DFT results

Crystal; Symmetry; Theory; Remark; Highest zone-center phonon frequency [cm⁻¹]
K2MgGeS4; C2; GGA-PBEsol; without LO-TO splitting; 393
Pd2AsSe; P2_1/c; MACE-MPA-0 (machine-learned potential); without LO-TO splitting; 189
Sc2CuGa2; P4/mbm; PET-OMat-S (machine-learned potential); without LO-TO splitting; 263
NiO2F; C222_1; SevenNet-0 (machine-learned potential); without LO-TO splitting; 1006
V2NbTa2C5; I4/mmm; GGA-PBEsol; without LO-TO splitting; 738
TiNi2Si3; I4/mmm; PET-OMat-S (machine-learned potential); without LO-TO splitting; 481
ZrCu2Si2; I4/mmm; SevenNet-0 (machine-learned potential); without LO-TO splitting; 523
Na3LaCl6; R-3; GGA-PBEsol; without LO-TO splitting; 254
Pb4SnS3Se2; Imm2; SevenNet-l3i5 (machine-learned potential); without LO-TO splitting; 208
Au2Cu3InSn6; P-3m1; PET-OMat-S (machine-learned potential); without LO-TO splitting; 193
Pb2CdSeTe2; C2/m; PET-OMat-S (machine-learned potential); without LO-TO splitting; 152
BaCF; C2/m; GGA-PBEsol; without LO-TO splitting; 1867
BaSrSi; F-43m; GGA-PBEsol; without LO-TO splitting; 167
Sr2Rh3Sb4; Fmmm; MACE-MPA-0 (machine-learned potential); without LO-TO splitting; 191
Zr2AlSi2; C2/c; PET-OMAD-S (machine-learned potential); without LO-TO splitting; 424
ZrTaAg; P4/nmm; PET-OMat-S (machine-learned potential); without LO-TO splitting; 183
Ni4CuAl3; P4/mmm; PET-OMat-S (machine-learned potential); without LO-TO splitting; 357
MgInSnBi; P4mm; GGA-PBEsol; without LO-TO splitting; 184
YSiO; R-3m; MACE-MPA-0 (machine-learned potential); without LO-TO splitting; 361
Ti2TaIr; P4/mmm; GGA-PBEsol; without LO-TO splitting; 299
Co3Pd; Pm-3m; MACE-MPA-0 (machine-learned potential); without LO-TO splitting; 211
Pd2In; C2/m; GGA-PBEsol; without LO-TO splitting; 202
Tl2MnSiSe4; I-42m; PET-OMat-S (machine-learned potential); "not the ground state; without LO-TO splitting"; 392
Ti2IrSi2; C2/m; GGA-PBEsol; without LO-TO splitting; 511